Simulation summary

Q: What does r²SCAN+rVV10 give for a single Nb adatom on Mg(0001)?
A: The distance to the closest Mg atom at the transition state for the easiest surface hop is 2.74 Å, the height above the topmost atom of the clean surface at the saddle point of the lowest-barrier hop is 1.96 Å and the abs(μ_spin) on the adatom (Hirshfeld, easiest-hop saddle) is 3.81 μ_B.